At the PBE with saddles level, Cu with 0.12% Ta, 200 nm grains and Σ5(100) twist boundaries shows a solute left in the grains of 0.086 at%, a segregation energy of -0.570 eV and a log10 of the lifetime in hours of 4.12.

At the PBE segregation energy in McLean's isotherm level, copper–zirconium alloy (Zr content: 0.22%, grain size: 60 nm, boundary type: Σ5(310)) shows a solute left in the grains of 0.029 at%.

According to PBE segregation energy in McLean's isotherm, aluminum–yttrium alloy (Y content: 0.155%, grain size: 60 nm, boundary type: Σ5(310)) has a solute left in the grains of 0.000 at%.

At the PBE segregation energy in McLean's isotherm level, Cu with 0.185% In, 57 nm grains and Σ5(310) boundaries shows a solute left in the grains of 0.000 at%.

At the PBE segregation energy in McLean's isotherm level, Cu with 0.155% In, 80 nm grains and Σ5(310) boundaries shows a solute left in the grains of 0.012 at%.